When Ni substituting for Zn in CaZnGe [P63/mmc] (1 in 8) is calculated with r2SCAN meta-GGA, the density of states within about 0.4 eV of the Fermi level is 0.290 states/eV per atom.
We ran r2SCAN+D3(BJ)-ATM on a V_Y^{×} center (site 3 of 3) in Y6ScGaN8 [R-3m] (vs. pure elements, 48 atoms/cell) and found that its formation energy is 9.64 eV.